Computed values

- BaLaTe2 in C2/m, No. 12: optB86b-vdW electronic DOS in a window of about ±0.4 eV centered on the Fermi energy 0.625 states/eV per atom
- BaAgZnIn in R3m: optB88-vdW volume 28.4 Å3/atom